Q: What does HSE06 give for the H–As complex (Hᵢ–As_Ga) in zinc-blende gallium arsenide (space group F4̄3m) (net magnetization 0 μB (q = +1), 1 μB (q = 0), metastable geometry for q = +1) (remark: one charge is never the lowest (negative U); such values missed their lab check)?
A: The spectral width of the emission at T = 0 K (e⁻ capture, initial q = +1) is 0.13 eV and the photoluminescence linewidth at 0 K for recombination of a valence-band hole with the defect in charge state 0 is 0.12 eV.